{"formula": "amorphous In-Zn oxide (In:Zn = 5:1)", "case": "O atom (bonded to 2 In and 2 Zn; 3.46 Å from the defect) at interstitial H (charge +1; as a hydroxyl; nearest metals In at 2.6 Å, In at 2.7 Å, In at 2.7 Å, In at 2.8 Å and In at 3.0 Å)", "xc": "HSE06 on r2SCAN geometries", "remark": "such values missed their lab check; a learned potential made the glass", "quadrupole coupling C_Q of ¹⁷O [MHz]": -2.71}
{"formula": "aqueous-phase Si–N bond breaking by HF in silicon nitride modeled by the Si(NHSiH₃)F₂-NHSiH₃ cluster", "case": "explicit solvation by 3 further H2O, 1 mol dm⁻³ etchant, associative mechanism as an alternative to the lowest route found", "xc": "LC-ωPBE-D3(BJ)/SMD//B3LYP-D4", "remark": "this method missed its lab check; ωB97M-V's Si-N barriers are far below those from measured etch rates", "Gibbs energy barrier at 25 °C (largest rise from the reactants or any minimum reached first) [kJ/mol]": 43.0}
{"formula": "amorphous In₂O₃ (a-In₂O₃)", "case": "O atom (neighbours In at 2.03 Å (which has 6 O), In at 2.06 Å (5 O), In at 2.11 Å (6 O)), sample 3, generated by quenching, no defect introduced, smeared by 1 eV, energy axis anchored to the peak position measured for ZnO", "xc": "LAK with a full core hole on r2SCAN geometries", "remark": "such values missed their lab check; a learned potential made the glass", "onset of the O K-edge absorption (where the cross-section reaches 0.25 Mb) [eV]": 531.13, "centroid of the O K-edge absorption (over 528 to 548 eV) [eV]": 538.26, "peak energy of the O K-edge absorption (1st of 3 peaks) [eV]": 534.7, "peak energy of the O K-edge absorption (2nd of 3 peaks) [eV]": 538.9, "peak energy of the O K-edge absorption (3rd of 3 peaks) [eV]": 541.3}
{"formula": "4H-SiC", "sg": "P63mc", "case": "vacancy of Si, 4H polytype, charge -3, spin 1/2, on the quasi-cubic site of Si, about Cs symmetry, nucleus: C with 4 Si at 1.88 to 1.90 Å, 2.99 Å from the atom with the most spin, mean of 2 alike", "xc": "DD-PBE0 on HSE06 geometries", "isotropic ¹³C hyperfine coupling a [MHz]": 4.17, "axial ¹³C hyperfine coupling b (A∥ = a + 2b) [MHz]": 1.31, "net spin on the atom (in its Voronoi cell) [electrons]": 0.009}
{"formula": "amorphous InGaZnO4 of low density (4.75 g/cm³)", "case": "O atom (bonded to 2 Ga and 1 Zn; 3.70 Å from the defect) at interstitial H (charge -1; as a hydroxyl; nearest metals Ga at 2.4 Å, Zn at 2.6 Å, In at 2.6 Å, Ga at 3.0 Å and Ga at 3.1 Å)", "xc": "HSE06 on r2SCAN geometries", "remark": "such values missed their lab check; a learned potential made the glass; metals trap two of the electrons, and in HSE06 such forms are almost never as stable as charge +1; includes a lasting rearrangement of the glass", "quadrupole coupling C_Q of ¹⁷O [MHz]": -5.51}
{"formula": "(NH₂ + H)/AlN(101̄0) (one Al-NH₂ bond per top Al, one N-H bond per top N)", "case": "Mo atom (in ClMoO2; bonded to 2 O and Cl, and to 2 N of the surface) of the adsorbed product of the step N-H* + MoO2Cl2 → N-MoO2Cl* + HCl, 1.08 nm⁻² coverage", "xc": "HSE06 ΔSCF on r2SCAN+rVV10 geometries", "remark": "its lab check passed, but had no case like this; its calibration, in a metal, may not carry over; the product may have lower forms; less sure, as electrons probably drifted into a level that the hole pulls down; functionals disagree widely; less sure for a transition metal in a compound", "core-level Mo 3d5/2 binding energy (from the vacuum level of the adsorbate-free surface, calibrated to one measured line) [eV]": 236.49}
{"formula": "MgO (magnesium monoxide)", "case": "Pb on the Mg site, neutral, defect concentration 1 × 10²⁰ cm⁻³", "xc": "r2SCAN + T-matrix and Boltzmann transport", "remark": "this method missed its lab check", "mean phonon-defect scattering rate from the force-constant change alone (2 THz) [ns⁻¹]": 0.39, "mean phonon-defect scattering rate from the force-constant change alone (3 THz) [ns⁻¹]": 2.2, "mean phonon-defect scattering rate from the force-constant change alone (4 THz) [ns⁻¹]": 9.2, "mean phonon-defect scattering rate from the force-constant change alone (6 THz) [ns⁻¹]": 140, "mean phonon-defect scattering rate from the force-constant change alone (8 THz) [ns⁻¹]": 140, "mean phonon-defect scattering rate from the force-constant change alone (12 THz) [ns⁻¹]": 190}
{"formula": "a-In-Ga-O (cation ratio In:Ga = 1:2)", "case": "H atom (neighbours Ga at 1.53 Å (which has 4 O), In at 2.26 Å (3 O); nearest O at 2.44 and 2.54 Å) at an O vacancy holding one H (charge -1; as H on metal; the missing O was bonded to 1 In and 3 Ga; nearest metals In at 2.0 Å, Ga at 2.1 Å, Ga at 2.2 Å, Ga at 2.4 Å and Ga at 3.2 Å)", "xc": "LAK on r2SCAN geometries", "remark": "such values missed their lab check, which had only other elements; a learned potential made the glass; metals trap two of the electrons, and in HSE06 such forms are almost never as stable as charge +1", "quadrupole coupling C_Q of ²H [MHz]": 0.087, "field-gradient asymmetry η": 0.06}
{"formula": "Ta₃AlC₂ MAX phase", "case": "single-crystalline, (101̄1) top surface, I ∥ [1̄21̄0], specularity parameter p = 0 at all surfaces", "xc": "r2SCAN + a Boltzmann size-effect model", "remark": "not checked against measurements; its bulk resistivity comes from a calculation that missed its lab check", "thin-film resistivity at 295 K (5 nm thick) [μΩ cm]": 80.9, "thin-film resistivity at 295 K (10 nm thick) [μΩ cm]": 55.5, "thin-film resistivity at 295 K (20 nm thick) [μΩ cm]": 40.8}
{"formula": "CH₃C(CH₂)OH* → CH₃C(CH)OH* + H* on Cu(111)", "xc": "harmonic transition-state theory on rev-vdW-DF2", "remark": "this method missed its lab check on barriers", "log10 of the forward rate constant in s⁻¹ (200 °C)": 0.7, "log10 of the forward rate constant in s⁻¹ (300 °C)": 2.8, "log10 of the forward rate constant in s⁻¹ (400 °C)": 4.3, "log10 of the backward rate constant in s⁻¹ (300 °C, per site at unit coverages)": 6.2, "log10 of the reaction probability per collision from the gas (300 °C)": -8.5}
{"formula": "AlAs (aluminium arsenide)", "sg": "F4̄3m, #216", "case": "thallium on an aluminum site at an antiphase domain boundary lying on (110), after a lateral shift from the ideal structure, charge state 0", "xc": "r2SCAN meta-GGA", "remark": "not checked against measurements; the reference site may not be converged", "segregation energy (on the site nearest the fault plane, negative if bound) [eV]": -0.643}
{"formula": "antiperovskite Sc₃SnC", "case": "structure optimized with r2SCAN", "xc": "HSE06 + Boltzmann transport with a constant relaxation time", "remark": "the same calculation in r2SCAN missed its lab check on Hall coefficients for a constant mean free path", "ordinary weak-field Hall coefficient at 295 K (negative if electron-like) [×10⁻¹⁰ m³/C]": -4.03}